{"formula": "gas-phase dissociative ionization e⁻ + SiMe3(hfac) → SiMe2(hfac)⁺ + CH3 + 2 e⁻", "case": "hfac: hexafluoroacetylacetonato", "xc": "PBE0-D3(BJ)//ωB97X-D3(BJ)", "remark": "not checked against measurements", "thermochemical threshold energy at 0 K [eV]": 8.47}